When the (10-10) surface of Zr2RuGa3 in P63/mmc (13.5 Å film) is calculated with r²SCAN, the calculated band gap is 0.0 eV.
When a (100) film of SrZnAsF (about 8 Å thick, with Sb for the outermost As) is calculated with HSE06, the calculated band gap is 1.1 eV.
When YSc$_{2}$PtGa$_{3}$Ge$_{2}$(010) surface in Amm2 (11.9 Å film) is calculated with GGA-PBEsol, the calculated band gap is 0.0 eV.
When BaPtGe$_{3}$ in I4mm is calculated with HSE06, the calculated band gap is 0.0 eV.
We ran HSE12s on La3NdS4F4 in I4mm and found that its calculated band gap is 2.2 eV.
When RuSeTe in P21/c is calculated with HSE06, the calculated band gap is 1.4 eV.
When Li$_{3}$AgLu$_{4}$Te$_{8}$ in P$\bar{3}$m1 is calculated with PBEsol0, the calculated band gap is 2.2 eV.
When MgCd$_{3}$O$_{4}$ in Cmmm is calculated with SCAN0, the calculated band gap is 2.3 eV.
We ran HISS on the (100) surface of BaCuPS4 in I-4 (13.5 Å film) and found that its calculated band gap is 3.9 eV.
When Cu$_{3}$Al$_{2}$(10$\bar{1}$1) surface in R$\bar{3}$m (7.0 Å film) is calculated with r²SCAN, the calculated band gap is 0.0 eV. In the lab, bulk Cu3Al2 (δ) shows a band gap of 0 eV (metallic, no gap).
We ran GGA-PBEsol on FeNi$_{4}$Al$_{3}$ in Cmmm (remark: not the ground state) and found that its calculated band gap is 0.0 eV.
When a freestanding sheet of MnSnSe$_{4}$ in C2/m (2 layers) is calculated with optB86b-vdW, the calculated band gap is 0.0 eV.